First-principles data

intermetallic NiRu (P4/mmm, No. 123), (110) slab, slab thickness = 7.2 Å / RPBE / electronic DOS in a window of about ±0.2 eV centered on the Fermi energy 1.718 states/eV per atom
Si₂GeSn (Pmm2, No. 25), neutral V_Sn defect, biaxial ε_∥ = +2% on (001) ≡ {001}_tet, 32 atoms/cell, μ_i from the pure elements / PW91 (remark: doubtful: it includes the strain energy of another functional's geometry) / ΔE_f 2.06 eV
GaLuIn₂O₆ (gallium lutetium indium oxide) (R3, No. 146) / PBE+D3 / ΔH_mix relative to GaIn₃O₆ (R3) and GaLu₃O₆ (R3) 0.407 meV per atom
1T-PtSe2 (P-3m1), sheet, 2 layers / DFT-LDA / computed smallest valence-to-conduction band gap at the same k-point 0.725 eV
Rb3KH2F2 (I4/mmm), neutral Rb vacancy (next to 4 F and 2 H), 32-atom cell, from the pure elements / revPBE+D3(BJ) (remark: doubtful: it includes the strain energy of another functional's geometry) / ΔE_f 3.78 eV
Ba₂ZrSnO₆ (barium zirconium tin oxide) (Fm3̄m, No. 225) / MACE-MPA-0 (machine-learned potential) / average volume per atom 15.0 Å³/atom
Y2NP (R-3m), La substituting for Y, 1 in 14 / PET-OMAD-S (machine-learned potential) / substitution energy E_sub 1.09 eV
Al₃P₂As (P1, No. 1), neutral V_P defect (site 4 of 4), 24 atoms per supercell, pure elements as reference / PET-OMat-S (machine-learned potential) / ΔE_f 3.90 eV
MgCu2-type ZrZn₂, Ag_Zn defect, 1 of 16 replaced / DFT (PBEsol) (remark: doubtful) / electronic DOS in a window of about ±0.4 eV centered on the Fermi energy 0.964 states/eV per atom
Na₃SbO₃ (I4̄3m, No. 217), neutral V_Sb defect, simulation box of 28 atoms / RPBE / net spin magnetic moment per cell 3 μB / maximum spin magnetic moment on a single atom 0.601 μB
GaP, (110) film, about 12 Å thick, with Sb for the outermost P / HSE06@PBE / ionisation energy 4.43 eV
PtSSe, freestanding sheet / DFT-LDA (remark: doubtful) / electron affinity 5.06 eV
GaAl₃N₃P (P3m1, No. 156), neutral P_Al defect (next to 1 N), simulation box of 32 atoms / r2SCAN meta-GGA / electronic DOS in a window of about ±0.4 eV centered on the Fermi energy 0.024 states/eV per atom
Li2AgCd, (110) film, about 9 Å thick, with Au for the outermost Ag / DFT (PBEsol) / electronic DOS in a window of about ±0.2 eV centered on the Fermi energy 0.491 states/eV per atom
Fe2PtPd (I4/mmm), (100) surface, 3.8 Å film / DFT (PBEsol) / computed band gap 0.00 eV
Li2PtF6 (P42/mnm), (001) surface, 18.3 Å film / HSE06@PBE / electron affinity 3.93 eV